crystal; symmetry; case; method; remark; result
TiMoSi; Pnma; neutral Mo-on-Si antisite, 24-atom cell; r²SCAN; -; "mean outward shift of the defect site's first shell of neighbours 0.053 Å; largest shift of a host atom 0.129 Å"
CuMnSnSe4; Imma, no. 74; neutral Sn-on-Mn antisite defect, supercell of 28 atoms; AM05; -; "density of states within about 0.4 eV of the Fermi level 0.323 states/eV per atom; spin polarisation near the Fermi level -19.81 %; net spin moment of the cell 7.645 μB; largest spin moment on one atom 3.590 μB"
ScTaC2; Pmmn, no. 59; -; GGA-PBEsol; -; density of states within about 0.4 eV of the Fermi level 0.158 states/eV per atom
NbMo5Pt2; P-4m2, no. 115; neutral Mo vacancy (site 1 of 2), 32-atom supercell, referenced to the pure elements; r²SCAN; -; defect formation energy 1.68 eV
BaRh2Sb; R-3m; (11-20) surface, 6.7 Å film; r²SCAN+rVV10+SOC; -; work function 3.48 eV
trigonal KLiSO4; -; Zn substitutional on Li, 1-in-6 replacement; OFR2; -; "net spin moment of the cell 1 μB; largest spin moment on one atom 0.293 μB"
InGa5Sb6; P1; neutral Ga-on-Sb antisite (site 3 of 6), 24-atom cell, from the pure elements; GGA-PBEsol; doubtful; defect formation energy 0.86 eV
Na2LaSbTe4; P2/m, no. 10; -; r²SCAN; -; bulk modulus 30 GPa
(110)-oriented MgTi2Nb surface; P4/mmm, no. 123; 9.3 Å slab; r²SCAN+SOC; -; density of states within about 0.2 eV of the Fermi level 1.349 states/eV per atom
LaAg2O4; I4_1/a, no. 88; neutral La vacancy, 28-atom supercell, referenced to the pure elements; r²SCAN+D3(BJ); -; defect formation energy 11.26 eV
AgTlSn2Cl6; P1, no. 1; neutral Ag-on-Sn antisite defect (6-fold site), 30-atom supercell, referenced to the pure elements; r²SCAN; doubtful: it includes the strain energy of another functional's geometry; defect formation energy 1.72 eV
Ir4SeO7; P1, no. 1; middle dopant pair; HSE; doubtful: it includes the strain energy of another functional's geometry; interaction energy of the pair (negative for attraction) -0.743 eV
ordered W0.5Mo0.5S1.5Se0.5; -; As substitutional on S (site 2 of 3) in a sheet, x_As = 8.33%; MS1; doubtful; "net spin moment of the cell 0.000 μB; largest spin moment on one atom 0.000 μB"
(100)-oriented CaNi4Sb2 surface; I4/mcm, no. 140; 7.6 Å slab; HSE; -; work function 4.44 eV
RuRh5Al6; Immm; Ge substituting for Al (next to 6 Rh and 2 Ru), 1 in 12; GGA-PBEsol; doubtful; substitution energy 1.37 eV
delafossite PdCoO2; R-3m; Ca substituting for Pd, 1 in 7; vdW-DF3-opt1; doubtful: it includes the strain energy of another functional's geometry; substitution energy -2.78 eV